First-principles data

Compound & Space group & Theory & Result \\
\hline
ZrBa6O8 & Fm-3m, No. 225 & GW (G₀W₀@r2SCAN) & calculated VBM–CBM gap 4.41 eV \\
TaTi4C4 & C2/m, No. 12 & r²SCAN & heat of formation -0.95 eV per atom \\
K2NiF4-type RuBa2O4 & - & r2SCAN+DMFT at 600 K & magnetic-ion contribution to the states at the poorer edge of that gap 0.00 % \\
Ru2Ba3O9 & R-3c, No. 167 & r²SCAN & elastic shear modulus 31 GPa; Young's modulus E 83 GPa \\